Computed values

We ran HSE06 on r2SCAN geometries on a Ga atom (with a share of the trapped electrons; neighbours O at 1.84, 1.89 and 1.99 Å; nearest metal In at 2.81 Å; 1.64 Å from the defect) at an O vacancy (charge 0; the missing O was bonded to 2 In and 1 Ga; nearest metals Ga at 1.6 Å, In at 1.8 Å, In at 2.4 Å, Ga at 3.3 Å and Zn at 3.4 Å) in non-crystalline InGaZnO₄ formed by cooling at 3 kelvin per picosecond (remark: such values missed their lab check; a learned potential made the glass) and found that its ⁷¹Ga NMR quadrupolar coupling parameter C_Q is 18.5 MHz and its electric field gradient asymmetry parameter is 0.55.